{"compound": "CH₃NCH* + O* → CH₃NC* + OH* on Mo(111)", "method": "rev-vdW-DF2", "remark": "not checked against measurements", "surface reaction energy ΔE, each adsorbate in its own cell [eV]": 0.23}
{"compound": "a-InGaZnO₄ at a low density of 5.24 g/cm³", "system": "metal with the most spin at an O vacancy holding one H (charge 0; with one electron trapped on metals)", "method": "r2SCAN meta-GGA", "remark": "not checked against measurements; a learned potential made the glass; this method's Ga and In couplings were 30 to 70% too small in two measured radicals; the isotropic part lacks core polarization; such forms are almost never the stable ones; some sites may ionize in a larger cell", "isotropic ¹¹⁵In hyperfine coupling (mean over 8 sites where that is In) [MHz]": 4823, "A_iso(¹¹⁵In) (min. of 8 sites where that metal is In) [MHz]": 2695, "maximum isotropic ¹¹⁵In hyperfine coupling constant among 8 sites where that atom is In [MHz]": 6834, "scatter (1σ) of the isotropic ¹¹⁵In hyperfine coupling (over 8 sites where that is In) [MHz]": 1568}
{"compound": "reaction of NH₃ with Si(OSiH₃)F₂–OSiH₃ (model compound for SiO₂) that cleaves the Si–O linkage in aqueous solution", "system": "associative attack at 1 molar etchant, with 3 more water molecules included explicitly", "method": "LC-ωPBE-D3(BJ)/SMD//B3LYP-D4", "remark": "this method missed its lab check", "ΔG(INT3, adduct) vs. separated reactants at 25 °C [kJ mol⁻¹]": 39.4, "G(TS4) − G(separated reactants) for Si-O cleavage at 25 °C [kJ mol⁻¹]": 48.2, "G_rel of the product complex (25 °C, reference: infinitely separated reactants) [kJ mol⁻¹]": 21.6}
{"compound": "decomposition of adsorbed HCl to adsorbed atomic Cl and H on silicon-terminated IrSi(011) (b < a < c axis convention)", "method": "harmonic transition-state theory on optB88-vdW//rev-vdW-DF2", "remark": "the same calculation in rev-vdW-DF2 missed its lab check on barriers", "log10 k_fwd (s⁻¹) at 200 °C": 11.8, "log10 k_fwd (s⁻¹) at 300 °C": 11.9, "log10 k_fwd (s⁻¹) at 400 °C": 11.9, "common logarithm of the rate constant of the back reaction in s⁻¹ per site, at 300 °C and unit coverages": 1.3, "log10 of the reactive sticking coefficient at 300 °C": -0.1}
{"compound": "monoclinic Ga₂O₃", "system": "Ti substitutional on Ga, q = +1, 6-fold coordinated Ga site, host Ga–O bond lengths 1.94–2.08 Å", "method": "r2SCAN meta-GGA", "remark": "such values missed their lab check, which had only other elements", "average change in gallium 2p binding energy from its perfect-crystal value for 2 atoms 3.1 Å from the defect center (initial-state approximation) [eV]": 0.51, "average change in gallium 2p binding energy from its perfect-crystal value for 2 atoms 3.2 Å from the defect center (initial-state approximation) [eV]": 0.37, "initial-state ΔEB(Ga 2p), defective minus perfect crystal, for a single atom 3.3 Å from the defect centre (lower signed value of 2 site types there) [eV]": 0.34, "mean Ga 2p BE shift vs. defect-free bulk in the initial-state approximation (2 atoms 3.3 Å from the defect centre, higher-valued of 2 groups at this distance) [eV]": 0.53, "initial-state Ga 2p core-level binding energy shift relative to the pristine crystal for an atom 3.4 Å from the defect center [eV]": 0.46}
{"compound": "HfO₂ in the polar orthorhombic Pca2_1 structure with Sc replacing 6.25% of the cations and O vacancies on 1.56% (compensating) and 1.56% (uncompensated) of the O sites", "system": "fully relaxed, one Hf₃₀Sc₂O₆₂ SQS, uniform shift-across (SA) switching path through Pbcm, O passing through the cation planes", "method": "r2SCAN meta-GGA", "remark": "the same calculation in r2SCAN+rVV10 missed its lab check; real films switch at far lower fields", "intrinsic coercive field from the maximum slope of the switching path, forward [MV/cm]": 19.4, "intrinsic coercive field from max. dE/dP along the path, backward switching [MV/cm]": 18.1}
{"compound": "the gas-phase protolysis ScCl3 + N2H4 → Sc(NH2NH)Cl2 + HCl", "method": "PW6B95-D3(BJ)//ωB97X-D3(BJ)", "remark": "the same calculation in ωB97M-V missed its lab check on activation energies; the saddle lies below the separated products", "ΔH‡ (298 K, singlet path, vs. separated reactants) [kJ mol⁻¹]": -15.3}
{"compound": "amorphous InGaZnO_x (In/Ga/Zn molar ratio 1/4/1)", "system": "Ga atom (bonded to 5 O; 3.55 Å from the defect) at interstitial H (charge -1; as H on metal; nearest metals Ga at 1.6 Å, Ga at 1.7 Å, Ga at 2.9 Å, Ga at 3.1 Å and Ga at 3.2 Å)", "method": "LAK on r2SCAN geometries", "remark": "such values missed their lab check; a learned potential made the glass; usually not the lowest form at this charge; the sign means little, as η is near 1", "NQCC C_Q for Ga-71 [MHz]": -8.7}
{"compound": "gaseous Rh(CNMe)⁻", "system": "singlet, anion of: (methyl isocyanide)rhodium", "method": "ωB97X-D3(BJ)", "centre-to-ligand Rh–C distance [Å]": 1.719}
{"compound": "reactant-side complex along the gas-phase reaction path from MoOF₄ + SiH(OSiH₃)₃ to MoO(Si(OSiH₃)₃)F₃ + HF", "system": "singlet; second reactant: a molecular model of a hydride; surface modeled: silica", "method": "r2SCAN-D4//ωB97X-D3(BJ)", "remark": "not checked against measurements", "H − H(separated reactants) at 298 K [kJ mol⁻¹]": -53.8}
{"compound": "amorphous In-Ga-Zn oxide (In:Ga:Zn = 2:3:1)", "system": "O atom (bonded to 3 Ga; 3.57 Å from the defect) at an O vacancy holding one H (charge -1; as H on metal; the missing O was bonded to 2 In and 1 Ga; nearest metals Ga at 1.8 Å, In at 2.2 Å, In at 2.2 Å, Ga at 3.4 Å and In at 3.5 Å)", "method": "r2SCAN meta-GGA", "remark": "not checked against measurements; a learned potential made the glass; it may ionize in a larger cell; metals trap two of the electrons, and in HSE06 such forms are almost never as stable as charge +1; includes a lasting rearrangement of the glass; without the cell's charged background, about 0.2 eV higher per unit of positive charge; with the core hole its sign may differ", "initial-state O 1s core-level binding energy shift relative to the O average in the defect-free film [eV]": -0.17, "O 1s BE shift (initial state only, same atom, defective minus pristine) [eV]": 0.04}
{"compound": "gas-phase negative ion formation via e⁻ + WHCl → WH⁻ + Cl", "method": "ωB97M-V//ωB97X-D3(BJ)", "remark": "not checked against measurements", "0 K thermochemical limit for the reaction [eV]": 3.46}
{"compound": "LiIr₃", "space_group": "Imm2", "system": "geometry optimized at the r²SCAN level, axis convention a < c < b", "method": "HSE06 hybrid DFT", "ballistic conductance per unit area across the (001) plane [×10¹⁵ S/m²]": 0.807, "ballistic conductance per unit area across the (100) plane [×10¹⁵ S/m²]": 1.16, "ballistic conductance per unit area across the (010) plane [×10¹⁵ S/m²]": 0.675, "ballistic conductance per unit area across the (110) plane [×10¹⁵ S/m²]": 1.14, "ballistic conductance per unit area across the (101) plane [×10¹⁵ S/m²]": 1.08, "ballistic conductance per unit area across the (011) plane [×10¹⁵ S/m²]": 0.812}
{"compound": "CH₃I* → CH₃* + I* on Hf/N-terminated HfN(100)", "method": "harmonic transition-state theory on optB88-vdW//rev-vdW-DF2", "remark": "the same calculation in rev-vdW-DF2 missed its lab check on barriers; the program warned about an electronic state; no saddle, as the path falls straight to the products; a reactant or product has no intact minimum", "common logarithm of the rate constant of the back reaction in s⁻¹ per site, at 300 °C and unit coverages": -10.0}
{"compound": "LuAgSn", "space_group": "P6̄2m", "system": "r2SCAN-relaxed structure", "method": "PBEsol + Boltzmann transport with a constant mean free path", "remark": "not checked against measurements", "Δρ⊥/ρ0 (orbital, averaged over three axes, Bλ = 100 T·nm) [%]": 1.5, "Δρ⊥/ρ0 (orbital, averaged over three axes, Bλ = 1000 T·nm) [%]": 60, "relative resistivity change from orbital motion in a longitudinal magnetic field, averaged over three axes at Bℓ = 100 T nm [%]": 0.50, "relative resistivity change from orbital motion in a longitudinal magnetic field, averaged over three axes at Bℓ = 1000 T nm [%]": 12}
{"compound": "clean Si(001)-(2×1) surface", "system": "reaction PH3(g) → PH2* + H* (dissociative adsorption; PH2 goes to the Si atom and H to the Ge atom) at neighbouring atoms of two dimers in one row (bare Si and bare Ge), surface cell area 2.36 nm²", "method": "transition-state theory on HSE06-D3(BJ)//r2SCAN+rVV10", "remark": "r2SCAN+rVV10 missed its lab check on barriers; a state with two lone dangling bonds may have a lower, spin-polarized form", "base-10 logarithm of the rate constant (s⁻¹) at 400 °C, with the adsorbed state as the initial state": 7.9, "base-10 logarithm of the rate constant (s⁻¹) at 600 °C, with the adsorbed state as the initial state": 8.9, "base-10 logarithm of the rate constant (s⁻¹) at 800 °C, with the adsorbed state as the initial state": 9.6, "base-10 logarithm of the rate constant (s⁻¹) at 1000 °C, with the adsorbed state as the initial state": 10.1}
{"compound": "beta-Si3N4", "space_group": "P63/m", "system": "Pt on Si's site, charge +1, spin 1/2, about Cs symmetry, nucleus: N with 2 Si at 1.72 to 1.74 Å and 1 Pt at 1.96 Å, 1.96 Å from the atom with the most spin, mean of 2 alike", "method": "r2SCAN on HSE06 geometries", "remark": "in a test radical the isotropic part was over 25% off the all-electron value", "¹⁴N Fermi contact hyperfine constant [MHz]": 8.01, "¹⁴N anisotropic hyperfine constant b (A∥ = a + 2b) [MHz]": 8.31}
{"compound": "dissociation of adsorbed HCOOH into adsorbed COOH and H on CO-precovered Rh(111) (9.9 CO per nm²)", "system": "1.01 nm² surface supercell", "method": "harmonic transition-state theory on RPBE//rev-vdW-DF2", "remark": "the reactant is unbound in this method, so this means little", "log10 k_fwd (s⁻¹) at 200 °C": -1.7, "log10 k_fwd (s⁻¹) at 300 °C": 0.7, "log10 k_fwd (s⁻¹) at 400 °C": 2.4}
{"compound": "Ni₂Si", "space_group": "Pnma", "system": "V_Ni–O complex, most favorable of the nonequivalent Ni sites, O surrounded by 2 Si and 2 Ni, counting the cost of creating the vacancy, O supplied by H₂O with H₂ evolution, Ni chemical potential from its elemental phase", "method": "r2SCAN+rVV10 on rescaled r2SCAN geometries", "remark": "not checked against measurements", "dissolution energy neglecting zero-point vibrations [eV]": 2.60, "ΔE_sol (with r2SCAN ZPE correction) [eV]": 2.37}
{"compound": "oxygen vacancy (V_O) in amorphous indium gallium zinc oxide with In:Ga:Zn = 1:3:6", "system": "154-atom supercell, sample 6, EF at the CBM, referenced to ½O₂", "method": "HSE06 (relaxed in HSE06)", "remark": "a learned potential made the glass; not checked against measurements", "formation energy E^f[X^q] of the lowest-energy site, q = +2 [eV]": 2.44, "formation energy E^f[X^q] of the lowest-energy site, q = 0 [eV]": 2.30}
{"compound": "α-quartz SiO2", "space_group": "P3221", "system": "vacancy of Si, charge -3, spin 1/2, about C1 symmetry, nucleus: Si with 4 O at 1.61 to 1.64 Å, 1.61 Å from the atom with the most spin", "method": "PBEsol on HSE06 geometries", "remark": "HSE06, which gave the structure, may spread the hole too far", "integrated spin magnetization in the atom's Voronoi volume [electrons]": 0.005}
{"compound": "H-covered Ru(0001) (θ = 1 ML, fcc sites)", "system": "C atom (in C4HF6; bonded to H and 2 C, and to Ru of the surface) of reacted hexafluorobutadiene (turned into C4HF6 (with H from the slab, on Ru)), adsorbed at an areal density of 0.99/nm²", "method": "RPBE ΔSCF on r2SCAN+rVV10 geometries", "remark": "its lab check passed, but had no case like this; other products may be lower", "C 1s binding energy (referenced to the Fermi level, calibrated to one measured line) [eV]": 284.15}
{"compound": "gaseous AlS⁻", "system": "singlet, anion of: aluminium monosulfide", "method": "ωB97X-D3(BJ)", "interatomic distance d(Al-S) [Å]": 2.081}
{"compound": "Si(111), with one H on each top Si atom, then modified (added HF: 3.5 per nm²)", "system": "recoil ejection of SiF3 from the surface, kick along the outward normal to the group SiF3 as a whole, which has 1 Si-Si bond to the surface and whose Si lies 0.93 Å below the highest atom, 1.15 nm² cell at 0 K, one trajectory after a recoil of 4.498 eV", "method": "r2SCAN molecular dynamics", "largest slab-atom displacement at the moment the ejected SiF₃ comes clear [Å]": 0.42}